Task: estimate the PBEsol result for V2CoNi3 (space group P4/mmm).
Answer: density 8.420 g/cm³, mean distance to the nearest neighbour 2.465 Å, lattice constant a 2.466 Å, lattice constant c 10.92 Å and mean distance from the Co site to its 12 nearest neighbours 2.464 Å